ReSeTe, 2D sheet
functional: DFT (r2SCAN)
electronic density of states near the Fermi level (within about 0.2 eV): 0.287 states/eV per atom